DFT results

| formula | space group | system | method | remark | surface energy [J/m2] |
|---|---|---|---|---|---|
| orthorhombic ordered MoGe0.5Si1.5 (0 1 0) surface | #38 | 6.8 Å film | r2SCAN | doubtful: it includes the strain energy of another functional's geometry | 2.1 |
| CdCl2 | Pnnm | (001) surface, 9.7 Å film | LDA | doubtful: it includes the strain energy of another functional's geometry | 0.5 |
| LiInTe2 | P3m1 | (11-20) surface, 6.8 Å film | PBE+D3(BJ) | doubtful: it includes the strain energy of another functional's geometry | 0.4 |
| orthorhombic ordered WGe0.5Si1.5 (0 1 0) surface | #38 | 4.6 Å film | SevenNet-l3i5 (machine-learned potential) | - | 1.2 |
| trigonal ordered CdS0.5Se0.5 (11-20) surface | #156 | 4.3 Å film | PET-MAD-S 1.6 (machine-learned potential) | - | 0.3 |
| alpha-BiLi (1 1 0) surface | - | 4.7 Å film | PET-MAD-S 1.6 (machine-learned potential) | - | 0.3 |
| Ti3AgS3 | P63/mmc | (0001) surface, 4.5 Å film | PBEsol | doubtful: it includes the strain energy of another functional's geometry | 0.9 |
| trigonal NbTa2C3 (10-10) surface | #164 | 5.4 Å film | PET-OMAD-S (machine-learned potential) | - | 3.6 |